PBEsol on r2SCAN+rVV10 geometries predicts that a shorted capacitor of wurtzite ZnO (0001) between Co(0001) electrodes (8 cation planes thick, hcp Co strained to fit the film, abrupt single-domain model) (remark: the same calculation in HSE06 missed its lab check; an electrode reconstructed; carriers spilled into the film in r2SCAN+rVV10, so barriers and fields reflect a pinned band edge, not the interface) has an electron injection barrier at the electrode from which the polarization points away of -0.76 eV, an E_C − E_F at the interface that the polarisation points towards of -0.04 eV, a depth of the valence-band maximum below the electrode Fermi level (P away from the interface) of 1.46 eV and a hole Schottky barrier height with polarization pointing toward the interface of 0.75 eV. r2SCAN+rVV10 predicts that a RuAl(110)/Pca2_1-Hf0.5Zr0.5O2(001)/RuAl(110) heterostructure under short-circuit boundary conditions (8 cation planes thick, ordered alloy, CsCl-type RuAl strained to fit the film, abrupt single-domain model, polarization counted from cubic fluorite, with 1/2 H added for each outermost cation at its top interface, polarized away from the top interface) (remark: the same calculation in HSE06 missed its lab check) has an electron injection barrier at the electrode from which the polarization points away of 1.48 eV, an E_C − E_F at the interface that the polarisation points towards of 1.70 eV, a depth of the valence-band maximum below the electrode Fermi level (P away from the interface) of 3.14 eV and a hole Schottky barrier height with polarization pointing toward the interface of 2.92 eV. PBEsol on r2SCAN+rVV10 geometries gives a shorted capacitor of wurtzite ZnO (0001) between Ag(111) electrodes (8 cation planes thick, fcc Ag strained to fit the film, abrupt single-domain model) (remark: the same calculation in HSE06 missed its lab check; sensitive to the k-mesh; a band edge is near the Fermi level in r2SCAN+rVV10, so carriers may spill into the film) an electron injection barrier at the electrode from which the polarization points away of -0.28 eV, an E_C − E_F at the interface that the polarisation points towards of -0.56 eV, a depth of the valence-band maximum below the electrode Fermi level (P away from the interface) of 0.99 eV and a hole Schottky barrier height with polarization pointing toward the interface of 1.27 eV. LDA on r2SCAN+rVV10 geometries predicts that a short-circuited Pt(111)/wurtzite Al0.67Sc0.33N(0001)/Pt(111) capacitor (8 cation planes thick, ordered alloy with zigzag chains of the rarer cation, fcc Pt strained to fit the film, abrupt single-domain model, with Ta in place of the metal of the electrode's first plane at its top interface, polarized away from the top interface) (remark: the same calculation in HSE06 missed its lab check; an electrode reconstructed) has an electron injection barrier at the electrode from which the polarization points away of 0.56 eV, an E_C − E_F at the interface that the polarisation points towards of 1.89 eV, a depth of the valence-band maximum below the electrode Fermi level (P away from the interface) of 2.31 eV and a hole Schottky barrier height with polarization pointing toward the interface of 0.98 eV. r2SCAN+rVV10 gives a shorted capacitor of polar (Pca21) Hf0.5Zr0.5O2 (001) between O-ended RuO2(100) electrodes (8 cation planes thick, ordered alloy, rutile RuO2 strained to fit the film, abrupt single-domain model, polarization counted from cubic fluorite, with 1/2 O removed and 1/2 F added for each outermost cation at its top interface, polarized toward the top interface) (remark: the same calculation in HSE06 missed its lab check; an electrode reconstructed) an electron injection barrier at the electrode from which the polarization points away of 3.61 eV, an E_C − E_F at the interface that the polarisation points towards of 2.20 eV, a depth of the valence-band maximum below the electrode Fermi level (P away from the interface) of 0.99 eV and a hole Schottky barrier height with polarization pointing toward the interface of 2.40 eV. TASK on r2SCAN+rVV10 geometries predicts that a zero-bias MIM junction of FE HfO2(111) (Pca2_1) with Ru(0001) on both sides (6 cation planes thick, hcp Ru strained to fit the film, abrupt single-domain model, polarization counted from cubic fluorite, with 1/2 O added for each outermost cation at its top interface, polarized toward the top interface) (remark: the same calculation in HSE06 missed its lab check) has an electron injection barrier at the electrode from which the polarization points away of 2.73 eV, an E_C − E_F at the interface that the polarisation points towards of 3.37 eV, a depth of the valence-band maximum below the electrode Fermi level (P away from the interface) of 3.14 eV and a hole Schottky barrier height with polarization pointing toward the interface of 2.51 eV. HSE06 band edges on the r2SCAN+rVV10 line-up predicts that the MoN(0001)/w-Zn0.67Mg0.33O(0001)/MoN(0001) junction in short circuit with N termination of both electrodes (8 cation planes thick, ordered alloy with zigzag chains of the rarer cation, NiAs-type MoN strained to fit the film, abrupt single-domain model) (remark: this method missed its lab check; an electrode reconstructed; carriers spilled into the film in r2SCAN+rVV10, so barriers and fields reflect a pinned band edge, not the interface) has an electron injection barrier at the electrode from which the polarization points away of 2.64 eV, an E_C − E_F at the interface that the polarisation points towards of 2.13 eV, a depth of the valence-band maximum below the electrode Fermi level (P away from the interface) of 0.84 eV and a hole Schottky barrier height with polarization pointing toward the interface of 1.34 eV. HSE06 band edges on the r2SCAN+rVV10 line-up gives a polar o-phase (Pca21) Hf0.5Zr0.5O2 (111) layer between two grounded Ir (111) contacts (10 cation planes thick, ordered alloy, fcc Ir strained to fit the film, abrupt single-domain model, polarization counted from cubic fluorite) (remark: this method missed its lab check) an electron injection barrier at the electrode from which the polarization points away of 2.58 eV, an E_C − E_F at the interface that the polarisation points towards of 2.73 eV, a depth of the valence-band maximum below the electrode Fermi level (P away from the interface) of 3.16 eV and a hole Schottky barrier height with polarization pointing toward the interface of 3.01 eV. r2SCAN+rVV10 gives a shorted capacitor of polar (Pca21) ZrO2 (001) between Mo(110) electrodes (8 cation planes thick, bcc Mo strained to fit the film, abrupt single-domain model, polarization counted from cubic fluorite, with 1/2 N added for each outermost cation at its top interface, polarized toward the top interface) (remark: the same calculation in HSE06 missed its lab check) an electron injection barrier at the electrode from which the polarization points away of 1.37 eV, an E_C − E_F at the interface that the polarisation points towards of 0.83 eV, a depth of the valence-band maximum below the electrode Fermi level (P away from the interface) of 3.07 eV and a hole Schottky barrier height with polarization pointing toward the interface of 3.60 eV. RPBE on r2SCAN+rVV10 geometries gives a zero-bias MIM junction of FE Hf0.5Zr0.5O2(001) (Pca2_1) with Mo(110) on both sides (8 cation planes thick, ordered alloy, bcc Mo strained to fit the film, abrupt single-domain model, polarization counted from cubic fluorite, with Ti in place of the metal of the electrode's first plane at its top interface, polarized toward the top interface) (remark: the same calculation in HSE06 missed its lab check; a band edge is near the Fermi level in r2SCAN+rVV10, so carriers may spill into the film; electrons in the film probably pin an interface's barrier) an electron injection barrier at the electrode from which the polarization points away of 1.29 eV, an E_C − E_F at the interface that the polarisation points towards of 0.27 eV, a depth of the valence-band maximum below the electrode Fermi level (P away from the interface) of 2.84 eV and a hole Schottky barrier height with polarization pointing toward the interface of 3.86 eV. spin-polarized r2SCAN+rVV10 on geometries relaxed without spin gives a polar Pca2_1 Hf0.5Zr0.5O2(001) slab between the Ti faces of two TiN(111) electrodes shorted together (8 cation planes thick, ordered alloy, rock-salt TiN strained to fit the film, abrupt single-domain model, polarization counted from cubic fluorite, with Pt in place of the metal of the electrode's first plane at its top interface, polarized away from the top interface) (remark: the same calculation in HSE06 missed its lab check; an electrode reconstructed; the film became distorted at an interface) an electron injection barrier at the electrode from which the polarization points away of 2.60 eV, an E_C − E_F at the interface that the polarisation points towards of 0.55 eV, a depth of the valence-band maximum below the electrode Fermi level (P away from the interface) of 1.97 eV and a hole Schottky barrier height with polarization pointing toward the interface of 4.02 eV. RPBE on r2SCAN+rVV10 geometries predicts that a slab of hexagonal wurtzite Al0.67Sc0.33N(0001) in contact on both sides with the (0001) surface of short-circuited ruthenium electrodes (8 cation planes thick, ordered alloy with zigzag chains of the rarer cation, hcp Ru strained to fit the film, abrupt single-domain model, with 2/3 N added for each outermost cation at its top interface, polarized toward the top interface) (remark: the same calculation in HSE06 missed its lab check) has an electron injection barrier at the electrode from which the polarization points away of 1.24 eV, an E_C − E_F at the interface that the polarisation points towards of 1.89 eV, a depth of the valence-band maximum below the electrode Fermi level (P away from the interface) of 1.75 eV and a hole Schottky barrier height with polarization pointing toward the interface of 1.10 eV. r2SCAN+rVV10 predicts that a shorted capacitor of wurtzite Ga0.67Sc0.33N (0001) between W(110) electrodes (8 cation planes thick, ordered alloy with zigzag chains of the rarer cation, bcc W strained to fit the film, single domain) (remark: the same calculation in HSE06 missed its lab check; an interface reacted) has an electron injection barrier at the electrode from which the polarization points away of 1.12 eV, an E_C − E_F at the interface that the polarisation points towards of 1.80 eV, a depth of the valence-band maximum below the electrode Fermi level (P away from the interface) of 2.35 eV and a hole Schottky barrier height with polarization pointing toward the interface of 1.67 eV. TASK on r2SCAN+rVV10 geometries gives a zero-bias MIM junction of FE ZrO2(111) (Pca2_1) with Ru(0001) on both sides (6 cation planes thick, hcp Ru strained to fit the film, abrupt single-domain model, polarization counted from cubic fluorite, with 1/2 F added for each outermost cation at its top interface, polarized toward the top interface) (remark: the same calculation in HSE06 missed its lab check; rough, as the potential in the film isn't linear; the film became distorted at an interface) an electron injection barrier at the electrode from which the polarization points away of 2.09 eV, an E_C − E_F at the interface that the polarisation points towards of 2.33 eV, a depth of the valence-band maximum below the electrode Fermi level (P away from the interface) of 3.09 eV and a hole Schottky barrier height with polarization pointing toward the interface of 2.85 eV. TASK on r2SCAN+rVV10 geometries gives a polar Pca2_1 ZrO2(001) slab between the Ti faces of two TiN(111) electrodes shorted together (8 cation planes thick, rock-salt TiN strained to fit the film, abrupt single-domain model, polarization counted from cubic fluorite, with 1/2 O removed for each outermost cation at its top interface, polarized away from the top interface) (remark: the same calculation in HSE06 missed its lab check) an electron injection barrier at the electrode from which the polarization points away of 1.00 eV, an E_C − E_F at the interface that the polarisation points towards of 0.67 eV, a depth of the valence-band maximum below the electrode Fermi level (P away from the interface) of 4.15 eV and a hole Schottky barrier height with polarization pointing toward the interface of 4.48 eV.